First-principles data

## amorphous InGaZnO4 with 6.9 OH per nm², surface Ga atom (bonded to 3 O, and to C of the adsorbate; 1.0 Å below the adsorbate-free surface's top heavy atom) beside reacted GaMe3 (split into C2H6Ga (on O) and CH3 (on Ga)), coverage 0.86 per nm²
r2SCAN on r2SCAN+rVV10 geometries results
remark: one small patch, and a learned potential made the glass; the surface is metastable, as it has a lower form; other products may be lower
Bader charge of Ga (ground state): 1.69 e
Bader charge of Ga (with the core hole, counting its charge): 2.04 e

## ZrO₂:Ti (Pca2₁, Ti on 6.25% of cation sites), lattice-matched to the polar phase's (001) plane under -3% biaxial strain, own minimum-energy orientation, cation disorder from a single Zr₃₀Ti₂O₆₄ SQS
DFT-PBEsol results
remark: not checked against measurements
calculated band gap (counting any defect levels): 3.10 eV